Relaxed structures from a DFT study of Zr on Y's site next to interstitial O in Y2O3 (Ia-3)

They can include metastable forms, forms that only their symmetry keeps from distorting, and reference structures, such as a clean host or a free molecule. Many lattices were held, and may come from another functional. Learned potentials proposed many of the starting structures, and made any amorphous part.

A supercell with the defect (49 O, 31 Y and 1 Zr atoms, charge -2, net moment 1 μB), relaxed in r2SCAN:
81
Lattice="0 10.6089 0 0 0 -10.6089 -10.6089 0 0" pbc="T T T"
Y -5.3 0.034 -10.589
Y -2.643 2.304 -10.591
Y -7.952 8.334 -10.591
O -3.819 3.931 -9.559
O -9.118 6.686 -9.565
O -1.495 9.223 -9.582
O -6.805 1.407 -9.52
O -1.014 1.483 -9.239
O -9.558 3.809 -9.237
O -4.254 6.799 -9.238
O -6.329 9.115 -9.247
O -3.93 1.07 -9.092
O -6.678 4.278 -9.101
O -1.376 6.337 -9.115
O -9.242 9.556 -9.12
Y -5.314 2.65 -8.252
Y -0.007 7.957 -8.28
Y -2.34 10.587 -7.959
Y -7.646 0.018 -7.948
Y -8.29 5.335 -7.933
Y -2.982 5.277 -7.944
Y -0.007 2.656 -7.621
Y -5.313 7.951 -7.626
O -9.276 1.064 -6.77
O -1.356 4.263 -6.778
O -6.665 6.34 -6.761
O -3.975 9.54 -6.775
O -4.221 3.761 -6.671
O -9.548 6.834 -6.674
O -1.077 9.131 -6.684
O -6.394 1.462 -6.623
O -1.546 1.393 -6.452
O -6.855 9.195 -6.508
O -3.798 6.651 -6.365
O -9.1 3.936 -6.348
Y -7.97 2.307 -5.285
Y -10.578 5.339 -5.309
Y -5.276 5.25 -5.31
Y -2.658 8.28 -5.314
Y -0.14 0.087 -5.216
Y -2.594 2.907 -5.206
Y -7.847 7.707 -5.168
Y -5.485 10.443 -5.142
O -3.989 1.347 -4.292
O -6.796 3.904 -4.269
O -1.487 6.668 -4.267
O -9.301 9.271 -4.267
O -9.439 1.355 -3.855
O -0.949 3.887 -3.917
O -6.242 6.607 -3.892
O -4.13 9.09 -3.913
O -3.884 4.22 -3.792
O -9.194 6.382 -3.79
O -6.837 9.18 -3.792
O -1.412 9.489 -3.785
O -6.788 1.152 -3.671
Y -5.313 2.658 -2.981
Y -0.027 7.95 -3.008
Zr -8.183 10.411 -2.827
Y -2.956 0.075 -2.721
Y -7.6 5.288 -2.654
Y -2.302 5.304 -2.649
Y -0.039 2.54 -2.361
Y -5.43 8.088 -2.404
O -9.242 4.23 -1.508
O -3.931 6.353 -1.505
O -9.484 9.149 -1.478
O -1.381 0.991 -1.393
O -4.242 1.532 -1.367
O -6.353 3.834 -1.358
O -1.04 6.802 -1.364
O -6.805 9.768 -1.326
O -9.066 1.32 -1.091
O -6.821 6.734 -1.054
O -1.495 3.905 -1.047
O -3.867 9.259 -1.048
Y -10.572 0.003 -0.021
Y -7.97 2.97 -0.028
Y -10.601 5.288 -0.014
Y -5.302 5.333 -0.014
Y -2.69 7.63 -0.034

A supercell with the defect (49 O, 31 Y and 1 Zr atoms, charge -2, net moment 1 μB), relaxed in HSE06:
81
Lattice="0 10.6089 0 0 0 -10.6089 -10.6089 0 0" pbc="T T T"
Y -5.301 0.032 -10.591
Y -2.644 2.302 -10.592
Y -7.952 8.339 -10.594
O -3.822 3.929 -9.557
O -9.121 6.688 -9.565
O -1.493 9.223 -9.58
O -6.801 1.406 -9.52
O -1.02 1.484 -9.235
O -9.558 3.811 -9.234
O -4.254 6.795 -9.237
O -6.333 9.116 -9.249
O -3.929 1.067 -9.095
O -6.679 4.276 -9.101
O -1.378 6.338 -9.116
O -9.24 9.557 -9.126
Y -5.313 2.649 -8.258
Y -0.006 7.957 -8.286
Y -2.334 10.587 -7.957
Y -7.64 0.017 -7.949
Y -8.293 5.335 -7.931
Y -2.985 5.276 -7.943
Y -0.007 2.654 -7.617
Y -5.312 7.95 -7.625
O -9.273 1.065 -6.768
O -1.358 4.257 -6.777
O -6.666 6.343 -6.76
O -3.969 9.532 -6.778
O -4.227 3.764 -6.673
O -9.555 6.825 -6.68
O -1.075 9.134 -6.684
O -6.397 1.461 -6.628
O -6.85 9.196 -6.507
O -1.542 1.389 -6.446
O -3.799 6.65 -6.364
O -9.103 3.935 -6.347
Y -7.968 2.304 -5.286
Y -10.579 5.338 -5.31
Y -5.278 5.25 -5.31
Y -2.656 8.282 -5.315
Y -0.136 0.085 -5.214
Y -2.594 2.907 -5.204
Y -7.843 7.709 -5.165
Y -5.484 10.441 -5.139
O -3.99 1.345 -4.283
O -6.794 3.902 -4.266
O -1.484 6.669 -4.265
O -9.298 9.271 -4.262
O -9.435 1.349 -3.852
O -0.954 3.891 -3.918
O -6.249 6.608 -3.896
O -4.128 9.092 -3.917
O -3.885 4.219 -3.794
O -9.193 6.384 -3.793
O -6.838 9.182 -3.791
O -1.409 9.49 -3.788
O -6.79 1.149 -3.678
Y -5.314 2.656 -2.983
Y -0.027 7.95 -3.011
Zr -8.181 10.408 -2.831
Y -2.954 0.076 -2.722
Y -7.596 5.289 -2.654
Y -2.299 5.302 -2.648
Y -0.04 2.541 -2.358
Y -5.433 8.09 -2.411
O -9.238 4.236 -1.502
O -3.923 6.344 -1.496
O -9.483 9.158 -1.485
O -1.381 0.996 -1.387
O -4.242 1.53 -1.367
O -6.354 3.837 -1.36
O -1.04 6.802 -1.365
O -6.81 9.771 -1.327
O -9.078 1.334 -1.079
O -6.817 6.739 -1.058
O -3.876 9.253 -1.05
O -1.49 3.905 -1.046
Y -10.573 0.01 -0.02
Y -7.97 2.976 -0.026
Y -10.6 5.288 -0.013
Y -5.301 5.333 -0.014
Y -2.691 7.625 -0.034

A supercell with the defect (49 O, 31 Y and 1 Zr atoms, charge -2, net moment 1 μB), relaxed in PBEsol:
81
Lattice="0 10.6089 0 0 0 -10.6089 -10.6089 0 0" pbc="T T T"
Y -5.299 0.03 -10.589
Y -2.644 2.3 -10.594
Y -7.951 8.341 -10.592
O -3.827 3.928 -9.557
O -9.125 6.69 -9.562
O -1.489 9.222 -9.582
O -6.796 1.406 -9.518
O -1.019 1.48 -9.238
O -9.557 3.817 -9.231
O -4.254 6.791 -9.236
O -6.334 9.121 -9.246
O -3.927 1.072 -9.098
O -6.682 4.276 -9.105
O -1.381 6.339 -9.121
O -9.239 9.556 -9.127
Y -5.315 2.652 -8.261
Y -0.007 7.956 -8.289
Y -2.333 10.587 -7.96
Y -7.638 0.018 -7.948
Y -8.299 5.336 -7.93
Y -2.99 5.278 -7.945
Y -0.007 2.655 -7.615
Y -5.312 7.952 -7.621
O -9.273 1.069 -6.766
O -1.363 4.257 -6.772
O -6.67 6.347 -6.755
O -3.971 9.533 -6.772
O -4.226 3.769 -6.674
O -9.557 6.821 -6.68
O -1.08 9.136 -6.687
O -6.399 1.46 -6.625
O -6.846 9.197 -6.507
O -1.538 1.391 -6.449
O -3.806 6.651 -6.366
O -9.109 3.934 -6.347
Y -7.968 2.302 -5.285
Y -10.581 5.337 -5.308
Y -5.281 5.252 -5.311
Y -2.658 8.285 -5.316
Y -0.133 0.081 -5.221
Y -2.596 2.917 -5.212
Y -7.841 7.704 -5.165
Y -5.486 10.442 -5.137
O -3.982 1.348 -4.284
O -6.792 3.904 -4.265
O -1.484 6.667 -4.262
O -9.297 9.266 -4.261
O -9.435 1.345 -3.851
O -0.96 3.88 -3.916
O -6.252 6.61 -3.892
O -4.128 9.098 -3.913
O -3.885 4.22 -3.802
O -9.194 6.384 -3.797
O -6.831 9.183 -3.798
O -1.409 9.49 -3.796
O -6.785 1.152 -3.678
Y -5.31 2.657 -2.986
Y -0.028 7.948 -3.013
Zr -8.189 10.407 -2.832
Y -2.962 0.071 -2.721
Y -7.594 5.289 -2.652
Y -2.297 5.298 -2.647
Y -5.436 8.095 -2.404
Y -0.033 2.544 -2.347
O -9.236 4.234 -1.498
O -3.923 6.343 -1.494
O -9.48 9.158 -1.481
O -1.381 0.998 -1.397
O -4.24 1.522 -1.368
O -6.355 3.837 -1.36
O -1.042 6.795 -1.367
O -6.802 9.762 -1.33
O -9.078 1.333 -1.081
O -6.812 6.738 -1.057
O -3.873 9.251 -1.051
O -1.482 3.902 -1.045
Y -10.574 0.008 -0.02
Y -7.969 2.98 -0.023
Y -10.6 5.29 -0.012
Y -5.302 5.333 -0.014
Y -2.691 7.62 -0.033

A supercell with the defect (49 O, 31 Y and 1 Zr atoms, charge -2, net moment 1 μB), relaxed in RPBE:
81
Lattice="0 10.6089 0 0 0 -10.6089 -10.6089 0 0" pbc="T T T"
Y -5.296 0.033 -10.585
Y -2.643 2.307 -10.591
Y -7.95 8.334 -10.59
O -3.814 3.934 -9.564
O -9.113 6.683 -9.57
O -1.5 9.226 -9.587
O -6.81 1.405 -9.52
O -6.322 9.108 -9.251
O -1.009 1.49 -9.244
O -9.561 3.801 -9.241
O -4.257 6.804 -9.241
O -3.932 1.069 -9.083
O -6.675 4.283 -9.093
O -1.373 6.332 -9.107
O -9.244 9.56 -9.114
Y -0.007 7.956 -8.279
Y -5.316 2.651 -8.25
Y -2.342 10.584 -7.96
Y -7.649 0.021 -7.948
Y -8.29 5.335 -7.934
Y -2.981 5.276 -7.945
Y -0.008 2.656 -7.623
Y -5.313 7.95 -7.627
O -9.281 1.06 -6.777
O -1.354 4.267 -6.785
O -6.664 6.335 -6.767
O -3.98 9.546 -6.781
O -4.223 3.752 -6.667
O -9.553 6.84 -6.671
O -1.074 9.127 -6.682
O -6.39 1.47 -6.618
O -1.557 1.39 -6.451
O -6.865 9.195 -6.511
O -3.793 6.647 -6.362
O -9.095 3.939 -6.345
Y -7.972 2.309 -5.286
Y -5.277 5.248 -5.313
Y -10.579 5.339 -5.311
Y -2.657 8.277 -5.316
Y -0.146 0.091 -5.215
Y -2.592 2.906 -5.203
Y -7.847 7.702 -5.17
Y -5.485 10.442 -5.143
O -3.983 1.344 -4.3
O -6.804 3.909 -4.274
O -1.495 6.662 -4.271
O -9.301 9.271 -4.281
O -9.447 1.366 -3.858
O -0.945 3.876 -3.921
O -6.233 6.608 -3.891
O -4.127 9.083 -3.913
O -3.885 4.224 -3.786
O -9.196 6.376 -3.785
O -6.834 9.178 -3.793
O -1.409 9.493 -3.778
O -6.788 1.158 -3.659
Y -5.31 2.66 -2.979
Y -0.027 7.948 -3.009
Zr -8.189 10.413 -2.826
Y -2.955 0.079 -2.725
Y -7.599 5.288 -2.652
Y -2.304 5.304 -2.647
Y -0.042 2.541 -2.36
Y -5.426 8.087 -2.399
O -9.244 4.234 -1.515
O -3.932 6.348 -1.511
O -9.49 9.14 -1.475
O -1.379 0.987 -1.401
O -4.246 1.539 -1.364
O -6.348 3.826 -1.355
O -1.034 6.809 -1.36
O -6.802 9.778 -1.325
O -9.059 1.317 -1.088
O -1.5 3.91 -1.04
O -6.824 6.732 -1.047
O -3.857 9.261 -1.043
Y -10.572 0.004 -0.021
Y -7.97 2.968 -0.03
Y -10.598 5.289 -0.015
Y -5.302 5.333 -0.013
Y -2.689 7.63 -0.034
